[r2SCAN+rVV10 with HSE06 band edges] CaFe2O4-type SrY2O4(001)/rhombohedral InSe(0001) heterojunction: valence band offset (SrY2O4 relative to InSe) = -0.72 eV, conduction band offset (SrY2O4 relative to InSe) = 3.45 eV
[DFT-r2SCAN] a-B2Sr2O5/4H-SiC interface (remark: a learned potential made the glass): density of the dielectric = 3.361 g/cm3, gate dielectric optical permittivity ε_opt = 2.553
[a dielectric-dependent hybrid with spin–orbit coupling] Sr0.5Ba0.5ZrO3–SrSnO3 heterointerface, coherently strained to (001)-oriented Sr0.5Ba0.5ZrO3: valence band offset (Sr0.5Ba0.5ZrO3 relative to SrSnO3) = 0.134 eV, computed E_g(Sr0.5Ba0.5ZrO3) = 5.496 eV, computed E_g(SrSnO3) = 3.814 eV
[r2SCAN+rVV10] Nb(110)/LaOCl(001) stack: interfacial spacing d = 2.04 angstrom
[r2SCAN+rVV10] Cu3Au-type VIr3(100) deposited on C49 ZrSi2(010): interfacial work of separation = 6.39 J/m², closest atomic contact across the interface = 2.44 angstrom, ΔΦ (VIr3 relative to ZrSi2) = 1.08 eV
[r2SCAN+rVV10 with HSE06 band edges] Pnma BaCO3(001) on Cmcm BaZnOS(010): valence band offset (BaCO3 relative to BaZnOS) = 0.85 eV, conduction band offset (BaCO3 relative to BaZnOS) = 3.73 eV
[r2SCAN+rVV10 with HSE06 band edges] cubic CuBr(110)/cubic Si(110) heterojunction (remark: not checked against measurements): valence band offset (CuBr relative to Si) = -0.78 eV, conduction band offset (CuBr relative to Si) = 0.29 eV
[r2SCAN+rVV10] P63/mmc Ti2GaN(10-11) on I-42m Cu2CdSiTe4(001) (remark: this method failed a lab check: work of separation): interfacial work of separation = 1.14 J/m²
[DFT-r2SCAN] WN in contact with c-BN(001): interfacial energy per unit area (γ_int) = 1.18 J/m²
[r2SCAN+rVV10 with dielectric-dependent hybrid r2SCAN band edges] B3 AlSb(100)/cubic GaSb(100) heterojunction, lattice match 2: valence band offset (AlSb relative to GaSb) = -0.52 eV; vs lab value: the interface of GaSb with AlSb: valence band offset = 0.39 eV (in size, (100) face, AlSb on GaSb(100), photoemission)
[DFT-r2SCAN] In segregated on the Si site at the C49-TiSi2(131)/Si(111) contact interface, 0.65·10¹⁴ at./cm² (remark: a nearly equal site gives another shift; an idealized interface; this method failed its lab check): segregation energy relative to bulk silicon = -1.31 eV, impurity segregation energy at the interface with respect to the C49-TiSi2 bulk = -1.03 eV, n-SBH shift relative to the undoped interface = -0.11 eV
[r2SCAN with HSE06 band edges] Mg in contact with GaN(000-1) (remark: this method failed its lab check): Φ_Bn = 1.94 eV, Φ_Bp = 1.22 eV; vs lab value: Mg on GaN: Schottky barrier for electrons = 0.77 eV (n-type, ion sputtered and annealed, XPS), Schottky barrier for holes = 1.92 eV (ion sputtered and annealed surface, XPS)
[r2SCAN+rVV10] MoSi2(110)/single-layer PtSe2: unrelaxed work of separation W_sep = 1.108 J/m², height of the monolayer above the substrate surface = 2.615 angstrom, contact work function = 4.109 eV, vacuum level (VL) shift due to the added sheet = 0.735 eV
[r2SCAN+rVV10 with dielectric-dependent hybrid r2SCAN band edges] chalcopyrite CuAlTe2(001)/cubic CuI(100) heterojunction, lattice match 2 (remark: not checked against measurements): valence band offset (CuAlTe2 relative to CuI) = 0.16 eV, conduction band offset (CuAlTe2 relative to CuI) = -0.54 eV
[r2SCAN+rVV10 with HSE06 band edges] B2 SmRh(110) contact on sillenite-type Bi12GeO20(110) (remark: this method failed a lab check: a barrier's change between two metals on one substrate; 4f levels left out): Φ_Bp = 2.30 eV
[r2SCAN+rVV10] P-3m1 Ge2Sb2Te5(0001) on P63/mmc Na3As(0001): interfacial work of separation = 0.47 J/m², closest atomic contact across the interface = 3.17 angstrom, interface dipole Δ = 1.83 eV